Task: estimate the ωB97M-V/SMD//B3LYP-D4 result for the solution-phase oxidation by HO2⁻ of the Si–Si linkage in SiH2(OH)–Si(SiH3)3 (a cluster mimicking silicon, with water as solvent) (stepwise oxidation mechanism, 3 additional explicit waters, etchant concentration 1 mol/L) (remark: this method missed its lab check).
Answer: largest free energy barrier at 25 °C measured from the reactants or any preceding minimum 33.6 kJ mol⁻¹, log10 of the Eyring rate constant per bond (s⁻¹) at 25 °C and 1 M etchant 6.9 and log_10 of the per-bond second-order Eyring rate constant (M⁻¹ s⁻¹) at 25 °C in the dilute limit 9.7

Task: estimate the r²SCAN+rVV10//rev-vdW-DF2 result for the reaction Ir(MeCp)(cod)(g) + 7 N2H4(g) → Ir(s) + 14 HCN(g) + 33/2 H2(g) (cod: 1,5-cyclooctadiene) (remark: this method missed its lab check, putting depositions too far uphill).
Answer: electronic reaction energy ΔEr 19.26 eV, reaction Gibbs energy at 200 °C with all gaseous species at partial pressures of 1 bar -0.61 eV, reaction Gibbs energy at 300 °C with all gaseous species at partial pressures of 1 bar -3.80 eV and reaction Gibbs energy at 400 °C with all gaseous species at partial pressures of 1 bar -7.04 eV